BeCu2SiS4 [I-42m]
functional: r2SCAN
cell parameter a: 5.006 angstrom
length of lattice vector c: 10.60 angstrom

In7P3As4 [R3], Sn substituting for As (site 2 of 2), 1 in 8
functional: r2SCAN
cell parameter a: 11.32 angstrom
length of lattice vector c: 10.49 angstrom
average nearest-neighbor distance at the 4-coordinate dopant site: 2.745 angstrom
atomic volume change ΔΩ/Ω_0: 1.643 %

monoclinic ZnCd3Mg2Te6 [Cm]
functional: r2SCAN
cell parameter a: 15.12 angstrom
b lattice parameter: 4.557 angstrom
length of lattice vector c: 12.94 angstrom

orthorhombic Ga2GeO5 [Pnnm], Ta-for-Ge substitution, 1-in-4 replacement
functional: r2SCAN
cell parameter a: 8.199 angstrom
b lattice parameter: 8.402 angstrom
length of lattice vector c: 5.928 angstrom
average nearest-neighbor distance at the 4-coordinate dopant site: 1.861 angstrom
atomic volume change ΔΩ/Ω_0: 3.883 %

orthorhombic Ni5Co3 [Cmmm], Al-for-Ni substitution (site 3 of 3), 1-in-20 replacement
functional: PBEsol
cell parameter a: 6.900 angstrom
b lattice parameter: 7.026 angstrom
length of lattice vector c: 3.454 angstrom
average nearest-neighbor distance at the 12-coordinate dopant site: 2.483 angstrom
atomic volume change ΔΩ/Ω_0: 0.622 %

cubic AgPtMo6 [Pm-3]
functional: r2SCAN
cell parameter a: 5.003 angstrom

cubic Co6Zr2B [Fm-3m], Ni-for-Co substitution, 1-in-24 replacement
functional: r2SCAN
cell parameter a: 7.521 angstrom
mean shortest interatomic distance from the doping site: 1.971 angstrom
atomic volume change ΔΩ/Ω_0: -0.021 %

trigonal Ga3InN2As2 [P3m1]
functional: PBEsol
cell parameter a: 3.632 angstrom
length of lattice vector c: 12.32 angstrom
crystal density: 5.920 g/cm³
⟨d_NN⟩: 2.162 angstrom
min. internuclear distance: 1.946 angstrom

tetragonal Al2La3O7 [I4/mmm], Sr-for-La substitution (9-fold site), 1-in-12 replacement
functional: PBEsol
cell parameter a: 3.757 angstrom
length of lattice vector c: 20.01 angstrom
average nearest-neighbor distance at the 9-coordinate dopant site: 2.627 angstrom
atomic volume change ΔΩ/Ω_0: -0.186 %

cubic Cr5V3 [Im-3m]
functional: r2SCAN
cell parameter a: 5.756 angstrom

tetragonal NiTeO [P4/nmm], Al-for-Ni substitution, 1-in-8 replacement
functional: PBEsol
cell parameter a: 3.800 angstrom
length of lattice vector c: 7.278 angstrom
average nearest-neighbor distance at the 4-coordinate dopant site: 1.847 angstrom
atomic volume change ΔΩ/Ω_0: -0.095 %

trigonal PdTi6Sb2 [P31m]
functional: r2SCAN
cell parameter a: 7.361 angstrom
length of lattice vector c: 3.466 angstrom

monoclinic Al5In2As5Sb2 [Cm], Sn-for-In substitution (site 2 of 2), 1-in-6 replacement
functional: r2SCAN
cell parameter a: 7.303 angstrom
b lattice parameter: 4.219 angstrom
length of lattice vector c: 24.13 angstrom
average nearest-neighbor distance at the 4-coordinate dopant site: 2.708 angstrom
atomic volume change ΔΩ/Ω_0: 0.804 %

YLuO3 [R-3]
functional: r2SCAN
cell parameter a: 5.705 angstrom
length of lattice vector c: 14.97 angstrom

layered perovskite TiLaNaO4, S-for-O substitution (5-fold site), x_S = 3.12%
functional: HSE06
cell parameter a: 3.772 angstrom
length of lattice vector c: 13.19 angstrom
mean shortest interatomic distance from the doping site: 2.663 angstrom
atomic volume change ΔΩ/Ω_0: 1.942 %

Zr3AlC2 MAX phase [P63/mmc], Mg substituting for Al, 1 in 6
functional: r2SCAN
cell parameter a: 3.338 angstrom
length of lattice vector c: 20.10 angstrom
average nearest-neighbor distance at the 12-coordinate dopant site: 3.245 angstrom
atomic volume change ΔΩ/Ω_0: 1.021 %

orthorhombic ZnBa2Si3 [Fmmm], Mg-for-Zn substitution, 1-in-4 replacement
functional: r2SCAN
cell parameter a: 8.439 angstrom
b lattice parameter: 10.26 angstrom
length of lattice vector c: 14.62 angstrom
average nearest-neighbor distance at the 3-coordinate dopant site: 2.558 angstrom
atomic volume change ΔΩ/Ω_0: 2.040 %

Cr2Hf2WC5 [R-3m], V substituting for W, 1 in 4
functional: r2SCAN
cell parameter a: 3.140 angstrom
length of lattice vector c: 37.21 angstrom
average nearest-neighbor distance at the 6-coordinate dopant site: 2.148 angstrom
atomic volume change ΔΩ/Ω_0: -0.812 %

trigonal TcCs2F6 [P-3m1], K-for-Cs substitution, x_K = 25%
functional: r2SCAN
cell parameter a: 6.150 angstrom
length of lattice vector c: 4.909 angstrom
average nearest-neighbor distance at the 12-coordinate dopant site: 3.070 angstrom
atomic volume change ΔΩ/Ω_0: -4.420 %

YbFe2 [P63/mmc]
functional: PBEsol
cell parameter a: 4.956 angstrom
length of lattice vector c: 8.089 angstrom
crystal density: 10.99 g/cm³
⟨d_NN⟩: 2.614 angstrom
min. internuclear distance: 2.468 angstrom

MoSi2C3 [P63mc]
functional: r2SCAN
cell parameter a: 3.097 angstrom
length of lattice vector c: 16.15 angstrom

tetragonal perovskite potassium niobate, Mg-for-K substitution, 1-in-6 replacement
functional: PBEsol
cell parameter a: 3.988 angstrom
length of lattice vector c: 4.019 angstrom
average nearest-neighbor distance at the 12-coordinate dopant site: 2.719 angstrom
atomic volume change ΔΩ/Ω_0: -0.265 %

monoclinic Sn2ZnCdRb4 [C2/m], Cu-for-Zn substitution, 1-in-4 replacement
functional: r2SCAN
cell parameter a: 8.565 angstrom
b lattice parameter: 11.33 angstrom
length of lattice vector c: 6.698 angstrom
average nearest-neighbor distance at the 2-coordinate dopant site: 2.547 angstrom
atomic volume change ΔΩ/Ω_0: -0.481 %

monoclinic Sc2SrTe4 [P2_1/m], Cl-for-Te substitution (next to 3 Sc), 1-in-16 replacement
functional: r2SCAN
cell parameter a: 4.258 angstrom
b lattice parameter: 14.60 angstrom
length of lattice vector c: 7.243 angstrom
average nearest-neighbor distance at the 3-coordinate dopant site: 2.889 angstrom
atomic volume change ΔΩ/Ω_0: -1.577 %